Calculated properties

Crystal & Space group & Case & Functional & Remark & Surface energy σ [J m-2] \\
\hline
Ba24Sr11MgO36 (100) surface & No. 6 & - & r2SCAN meta-GGA & - & 0.46 \\
Ag7CuMg16Ga8Te32 & I-42m & (211) surface & r2SCAN meta-GGA & - & 0.43 \\
C8O4Se2 (011) surface & No. 58 & - & r2SCAN+rVV10 & - & 0.17 \\
Ca3Cu4 (021) surface & No. 63 & - & r2SCAN meta-GGA & - & 0.70 \\
HfNbB2 (015) surface & No. 38 & - & r2SCAN+rVV10 & - & 3.30 \\
LiAg23S8F8 (010) surface & No. 1 & - & r2SCAN meta-GGA & perhaps lowered by a distortion & 0.40 \\
K2ZnTiO4 (012) surface & No. 29 & - & r2SCAN meta-GGA & - & 0.61 \\
CdTi3N2 (10-12) surface & No. 194 & - & DFT-LDA & - & 2.14 \\
AgInMo2O8 & C2/c & (102) surface & r2SCAN meta-GGA & - & 0.38 \\
Tl2PbSb & Pbcm & (120) surface & r2SCAN+rVV10 & - & 0.43 \\
Ti3ON & R3c & (10-11) surface & DFT-LDA & - & 2.61 \\
V20BeSi4C7 (131) surface & No. 35 & - & r2SCAN meta-GGA & - & 3.23 \\
MoB3 & R-3m & (10-12) surface & DFT (PBEsol) & - & 3.28 \\
ZnGaGeAs3 & P2221 & (301) surface & r2SCAN meta-GGA & - & 0.74 \\
HfMoAl & Cmcm & (010) surface & r2SCAN meta-GGA & - & 2.13 \\
LiGa5 & P6/mmm & (11-21) surface & r2SCAN+rVV10 & perhaps lowered by a distortion & 0.22 \\